Computed values

orthorhombic TiOSe (space group Pmmn) | GGA-PBE | E_f: -2.0 eV per atom
monoclinic barium dicarbide (space group C2/c) | r2SCAN+rVV10 | E_f: -0.1 eV per atom; vs observed: BaC2 (I4/mmm): formation enthalpy -74.057 kJ/mol, or -0.25585 eV/atom (298 K)
orthorhombic PtMn2NiO6 (space group Cmmm) | r2SCAN+U | V/N: 10 Å^3/atom
hexagonal Pt3Ir3Ca2B4 (space group P6/mmm) | r²SCAN | shear elastic modulus: 107 GPa | elastic modulus (E): 277 GPa